formula; system; functional; remark; ground-state Bader charge of Zn [e]; net Bader charge of the core-ionized zinc atom, core-hole charge included [e]; initial-state ΔBE(Zn 2p3/2) range across like atoms (max − min) [eV]
(0001) face of wurtzite-structure ZnO after hydroxylation, carrying 5.6 OH bridges per nm²; "surface Zn atom (bonded to 4 O; 1.3 Å below the adsorbate-free surface's top heavy atom; one of 2 alike) beside reacted HF (split into F (on Zn) and H (on O)), coverage 0.92 per nm²"; r2SCAN on r2SCAN+rVV10 geometries; "the slab has an unscreened polarization field; other products may be lower"; 1.30; 1.86; 0.07